Computed values

Task: estimate the DFT (r2SCAN) result for S at the Mo/TaN coincidence phase boundary, (110) plane of Mo against the N-terminated (0001) plane of WC-type TaN (A = 1.05 nm² per solute, coincidence lattice of 15:14 surface meshes, azimuthal rotation 0.4°, TaN strained by 1.4% and -0.7%) (remark: not checked against measurements; an idealized interface, with no sites tried inside the TaN; the fracture surfaces are metastable; the host has moments that may be an artifact).
Answer: E_seg,FS (solute, bulk Mo substitutional site to Mo fracture surface, negative if bound) -5.18 eV

Task: estimate the DFT (r2SCAN) result for hafnium at the Σ13 (431)[-111] symmetric tilt boundary of body-centered cubic Mo (one segregated atom for every 1.01 nm² of boundary) (remark: not checked against measurements).
Answer: E_seg^FS (substitutional site in bulk Mo → most stable site on either fracture surface, negative = bound) -0.66 eV

Q: What does DFT (r2SCAN) give for Ni segregated to the coincidence interface between Mo(110) and TiN(001) (A = 0.84 nm² per solute, coincidence lattice of 12:10 surface meshes, azimuthal rotation 26.2°, TiN strained by -1.9% and -4.1%) (remark: not checked against measurements; an idealized interface, with no sites tried inside the TiN; the fracture surfaces are metastable)?
A: The solute free-surface segregation energy, TiN fracture surface vs bulk Mo substitutional site (negative if favourable) is 1.40 eV.

Q: What does DFT (r2SCAN) give for P at the coincidence interface of Mo(110) with Ti(0001) (one solute atom per 1.05 nm², matched at 15:14 surface cells, rotated by 0.4°, Ti strained by 1.4% and -0.6%) (remark: not checked against measurements; an idealized interface, with no sites tried inside the Ti; the partner has distorted; the host has moments that may be an artifact)?
A: The energy of segregation to the free titanium fracture surface from substitutional solution in bulk molybdenum (negative when exothermic) is -2.24 eV.